We ran TASK on V_O with extra F near the SiO2-on-4H-SiC(11-20) interface (z = 0.6 Å into amorphous SiO2, with z = 0 at interface 1) (remark: one site in one model; shallow levels aren't counted) and found that its stable charge state q at EF = EV (4H-SiC) is 1 e and its equilibrium charge state at EF = EC in 4H-SiC is -1 e.